Simulation summary

When the reaction Ni(iPr-dad)2* → Ni(CH3CH(CH3)NCHCHNC(CH3)CH3)(iPr-dad)* + H* on Ni/Si-terminated NiSi(111) precovered with 3.9 Cl per nm² (1.54 nm² cell, iPr-dad: 1,4-diisopropyl-1,4-diazabutadiene) is calculated with RPBE//rev-vdW-DF2 (remark: the layer rearranges into a higher form than its reference, and a lower one may exist; the search may have missed a lower arrangement of the layer; it binds differently on the clean surface), the change in transition-state energy from the clean surface, with both energies relative to the gas is 0.90 eV.
We ran DFT (r2SCAN) on a Ga atom (neighbours O at 1.82, 1.87 and 1.88 Å; H at 1.54 Å; nearest metal Ga at 2.72 Å; 1.54 Å from the defect) at an O vacancy with one H 3.5 Å away (charge -1; as H on metal; the missing O was bonded to 2 Ga and 1 Zn; the metals nearest to the vacant site are Ga at 1.3 Å, Ga at 1.8 Å, Zn at 2.1 Å, Ga at 3.2 Å and Ga at 3.5 Å) in a-Ga-Zn-O (cation ratio Ga:Zn = 2:1) (remark: not checked against measurements; a learned potential made the glass; metals trap two of the electrons; without the cell's charged background, about 0.2 eV higher per unit of positive charge; with the core hole its sign may differ) and found that its initial-state chemical shift of the Ga 1s binding energy from its mean in the defect-free film is -0.25 eV and its initial-state Ga 1s core-level binding energy shift relative to the same atom in the defect-free structure is 0.04 eV.
We ran r2SCAN+rVV10 on (Sc, W) co-doped monoclinic ZrO₂ (P21/c) with 12.5% Sc and 6.25% W on the cation sites (stress-free, Zr₂₆Sc₄W₂O₆₄ SQS supercell, one configuration) (remark: not checked against measurements) and found that its shortest edge length of the pseudo-cubic unit cell is 5.102 angstrom, its median of the three pseudocubic lattice parameters is 5.210 angstrom and its longest pseudocubic axis is 5.260 angstrom.
When hexafluoroacetylacetone (enol) adsorbed on Si(100)-(2×1), with one NH2 and one H on each dimer, and every NH2 on the same side of the row (molecular adsorption, coverage 0.85 nm⁻²) is calculated with r2SCAN+rVV10 (remark: at best metastable, as a reacted form is lower in r2SCAN+rVV10), the total Bader charge summed over the adsorbate atoms, net of nuclear charge is -0.09 e and the VL shift upon adsorption is 0.20 eV.
We ran r2SCAN+rVV10 on an O vacancy in the near-interface region of amorphous HfO₂ on a single MoS₂ layer (z = 4.3 Å into a-HfO₂ (z = 0 at interface 2), bonding neighbors: 4 Hf) (remark: one site in one model; one charge is only metastable; includes a wider rearrangement of the stack; not converged with the cell's size; a lower structure may be missing; the same calculation in HSE06 missed its lab check) and found that its Et − EV (+2/+1, ML MoS₂) is 3.16 eV.
When a silicon vacancy (V_Si) in the vicinity of the Si(001)-HfO₂ interface (0.3 Å into the Si from interface 2, the lower (001) face of Si against HfO2, at a site bonded to 2 O + 2 Si) is calculated with DFT (r2SCAN) (remark: one site in one model; one charge is only metastable; includes a wider rearrangement of the stack; not converged with the cell's size; the same calculation in HSE06 missed its lab check), the thermodynamic transition level ε(0/-2) relative to the Si valence band maximum is 1.46 eV, the thermodynamic transition level ε(-1/-2) relative to the Si valence band maximum is 1.93 eV and the thermodynamic transition level ε(-2/-3) relative to the Si valence band maximum is 0.88 eV.
We ran transition-state theory on HSE06-D3(BJ)//r2SCAN+rVV10 on the reaction CH3* + H* → CH4(g) (recombinative desorption) at two bonded surface atoms (In-CH3 and As-H) on otherwise adsorbate-free GaAs(110) surface (cell cross-section 1.35 nm² parallel to the surface) (remark: r2SCAN+rVV10 missed its lab check on barriers; a higher saddle may lie on the way) and found that its decadic logarithm of the kinetic constant for passing over the barrier, k in s⁻¹, at 400 °C is 1.0, its decadic logarithm of the kinetic constant for passing over the barrier, k in s⁻¹, at 550 °C is 3.2 and its decadic logarithm of the kinetic constant for passing over the barrier, k in s⁻¹, at 700 °C is 4.7.
We ran rev-vdW-DF2//r2SCAN+rVV10 on the reaction PH3(g) + CH3* → PH2* + CH4(g) (exchange with a surface group; the molecule's H atom bonds to the surface group's C atom, and the rest of the molecule stays on the surface) at a surface Ga atom on otherwise adsorbate-free GaSb(110) surface (next to an H-covered Sb atom, in-plane cell area 1.58 nm²) (remark: not checked against measurements) and found that its activation energy from the adsorbed state is 1.20 eV, its TS energy vs. separated reactants is 0.52 eV and its reverse barrier from the adsorbed products is 1.43 eV.
When the second transition state in the aqueous cleavage of the Si-O bond of Si(CH3)3-OH (a cluster model of a low-k organosilicate) by OH⁻ (3 further explicit waters, etchant at 1 mol/L, associative path; at this point: Si-O breaks) is calculated with ωB97M-V/SMD//B3LYP-D4, the Si-O WBO (bond to leaving group) is 0.21, the IAO partial charge of the central Si is 1.55 e and the IAO charge on the leaving O is -0.88 e.
We ran hybrid DFT (HSE06) on Tc_Si in 4H-silicon carbide (4H polytype, charge +1, spin 1, on the quasi-cubic site of Si, about C3v symmetry, nucleus: Tc with 4 C at 1.97 to 1.99 Å, part of the defect and with the most spin) (remark: not checked against measurements) and found that its quadrupole coupling constant CQ of ⁹⁹Tc is -6.35 MHz and its EFG asymmetry parameter η is 0.00.
When gaseous SiCl3(hmds)⁺ (doublet, cation of: (bis(trimethylsilyl)amino)trichlorosilane) is calculated with ωB97X-D3(BJ), the central-atom Hirshfeld charge q(Si) is 0.42 e, the Hirshfeld charge on each Cl atom is -0.01 e, the Hirshfeld charge on the bis(trimethylsilyl)amido ligand is 0.61 e, the Hirshfeld α−β spin population on the central Si atom is 0.04, the lowest Hirshfeld spin population among the chlorine atoms is 0.00 and the highest Cl Hirshfeld spin population is 0.03.
When Bi migration by the vacancy mechanism in V2AlC in P63/mmc (on Al's site, paired with a vacancy of Al) is calculated with RPBE on r2SCAN geometries (remark: not checked against measurements; may not be converged with the cell's size), the solute–vacancy binding energy (positive = attractive) is 0.62 eV.